gold gallium telluride AuGaTe₂ (Ibam, no. 72); PET-OMAD-S+D3(BJ) (machine-learned potential) (remark: doubtful: it relaxed to a cell whose proportions differ from the given one's by over 8%); lowest zone-center optical phonon frequency (negative if imaginary): 31.93 1/cm